According to rev-vdW-DF2, the reaction (Cp)* + O* → cyclo[CCHCHCHCH]* + OH* on Ru(0001) (remark: this method missed its lab check) has a ΔE‡ from the separately adsorbed reactants of 1.76 eV.
According to r²SCAN+rVV10//rev-vdW-DF2, the reaction H2O* + I* → HI* + OH* on Mo(321) (remark: the same calculation in rev-vdW-DF2 missed its lab check) has a ΔE‡ from the separately adsorbed reactants of 0.99 eV.